First-principles data

Compound & Case & Method & Remark & Result \\
\hline
SiO2 film on (11-20)-oriented 4H-SiC & Si atom (bonded to 3 O at 1.62 to 1.64 Å and 1 Si at 2.52 Å; 1.4 Å from the defect's centre; 3.1 Å into the amorphous SiO2 from the interface) at an O vacancy (charge 0; 2.2 Å into the amorphous SiO2 from the interface) in a stack & r2SCAN ΔSCF on HSE06 geometries & atoms' shifts narrowly missed their lab check; one small model of the interface; the frozen core made Si's shifts 12% too large in test molecules & Si 2p chemical shift relative to the same atom in the absence of the defect -0.67 eV \\
SiO2 on Si(111) & Si atom (bonded to 1 H at 1.59 Å and 3 Si at 2.33 to 2.34 Å; bonded to the added H; 7.4 Å into the Si from the interface) at interstitial H (charge +1; 9.0 Å into the Si from the interface) in a stack & HSE06 ΔSCF & atoms' shifts narrowly missed their lab check; one small model of the interface; the frozen core made Si's shifts 12% too large in test molecules & Si 2p BE shift (zero at the mean line inside defect-free Si) 1.14 eV \\